First-principles data

When TiCo6Ni (Fm-3m) is calculated with r²SCAN, the site magnetic moment (max.) is 1.70 μ_B, the net magnetization is 1.24 T and the absolute value of the spin polarization at EF is 78 %. When LuMoO4 (P2/c) is calculated with r²SCAN, the site magnetic moment (max.) is 0.45 μ_B, the net magnetization is 0.00 T and the FM stabilisation energy against the most favourable competing order is -9.7 meV per magnetic atom. We ran GGA-PBEsol on Co2Ge (Pnma) and found that its site magnetic moment (max.) is 0.51 μ_B, its net magnetization is 0.27 T, its absolute value of the spin polarization at EF is 21 % and its FM stabilisation energy against the most favourable competing order is 5 meV per magnetic atom. We ran r²SCAN on Tc2MnGe (Fm-3m) and found that its site magnetic moment (max.) is 2.72 μ_B, its net magnetization is 0.00 T, its absolute value of the spin polarization at EF is 0.00 % and its FM stabilisation energy against the most favourable competing order is -34 meV per magnetic atom. We ran r²SCAN+U on CaMo2O4 (Fd-3m) and found that its site magnetic moment (max.) is 1.77 μ_B, its net magnetization is 0.00 T and its FM stabilisation energy against the most favourable competing order is -81 meV per magnetic atom. When Gd3ScO6 (Cmc21) is calculated with r²SCAN (remark: the magnetic order is undecided), the site magnetic moment (max.) is 6.87 μ_B, the net magnetization is 0.00 T and the FM stabilisation energy against the most favourable competing order is -4 meV per magnetic atom. When MgMn2(PO4)2 (P21/c) is calculated with r²SCAN+U, the site magnetic moment (max.) is 4.21 μ_B, the net magnetization is 0.00 T and the FM stabilisation energy against the most favourable competing order is -13 meV per magnetic atom. We ran r²SCAN on Tc2MnSi (Fm-3m) and found that its site magnetic moment (max.) is 2.59 μ_B, its net magnetization is 0.00 T, its absolute value of the spin polarization at EF is 0.00 % and its FM stabilisation energy against the most favourable competing order is -60 meV per magnetic atom.